First-principles data

Task: estimate the PBEsol result for S substituting for O (site 1 of 4) in BaH2Cu3V2O10 (C2/m) (1 in 20) (remark: not the ground state; doubtful: two programs disagree under PBEsol).
Answer: DOS near EF (about ±0.4 eV) 0.247 states/eV per atom, total spin moment per cell 1.993 μB and highest spin magnetic moment among all atomic sites 0.588 μB